Computed values

Ta$_{3}$MoW$_{2}$Al$_{2}$ intermetallic (I4mm) by OFR2 → E$_{f}$ -0.07 eV atom⁻¹
Nb3MoRu2 (P4/mmm) by PET-OMat-S (machine-learned potential) → E$_{f}$ -0.18 eV atom⁻¹
FeCo$_{5}$Pt$_{4}$ intermetallic (Amm2) by PET-OMat-S (machine-learned potential) → E$_{f}$ -0.01 eV atom⁻¹
HfNiGe (hafnium nickel germanide) (Pnma) by hybrid DFT (HSE06) (remark: doubtful: it includes the strain energy of another functional's geometry) → E$_{f}$ -0.81 eV atom⁻¹
PtPdNi2 (R-3m) by DFT (r2SCAN) → E$_{f}$ 0.06 eV atom⁻¹
TaSeTe (P3m1), sheet, 1 layer by r²SCAN+D3(BJ) → E$_{f}$ -0.52 eV atom⁻¹
NiBiO$_{4}$ (nickel bismuth oxide) (I4$_{1}$md) by hybrid DFT (HSE06) (remark: doubtful: it includes the strain energy of another functional's geometry) → E$_{f}$ -0.77 eV atom⁻¹
FeRh5Ga4 (P4/mmm) by DFT (PBEsol) → E$_{f}$ -0.58 eV atom⁻¹